DFT results

compound & case & theory & remark & E_removal (neutral Br to infinite separation, unrelaxed) [eV] \\
\hline
hydrogen-terminated silicon (100)-(2×1) with singly capped dimer atoms and 6.8 × 10¹⁴ cm⁻² of bromine in place of hydrogen & recoil ejection of Br from the surface, outward normal impulse on an outermost bromine atom bound to 1 surface silicon atom, 1.18 nm² simulation cell at 0 K & RPBE on r2SCAN geometries & the same calculation in r2SCAN missed its lab check on differences between elements' cohesive energies & 3.10 \\